Calculated properties

MACE-MPA-0 (machine-learned potential) run on HfNbO4 (space group P-4m2) finished: elastic constant C11 = 354.8 GPa, elastic constant C12 = 249.4 GPa, elastic constant C13 = 90.13 GPa, elastic constant C33 = 287.3 GPa, elastic constant C44 = -53.24 GPa
SevenNet-0+D3(BJ) (machine-learned potential) run on ZnSnO2 (space group P4mm) (remark: doubtful: the cell is unstable against strain in DFT) finished: elastic constant C11 = 82.10 GPa, elastic constant C12 = 61.21 GPa, elastic constant C13 = 8.38 GPa, elastic constant C33 = 34.28 GPa, elastic constant C44 = -3.62 GPa